{"formula": "GaN", "case": "Ti interstitial, charge +2, spin 1, about C3v symmetry, nucleus: Ga with 4 N at 1.94 to 1.98 Å, 3.79 Å from the atom with the most spin, mean of 3 alike", "xc": "HSE06", "e²qQ/h for ⁶⁹Ga [MHz]": 8.98, "asymmetry parameter η": 0.58, "spin density integrated over the atom's Voronoi cell [electrons]": 0.004, "integrated s spin density inside the atomic PAW sphere [electrons]": 0.001, "integrated p spin density inside the atomic PAW sphere [electrons]": 0.001, "integrated d spin density inside the atomic PAW sphere [electrons]": 0.001}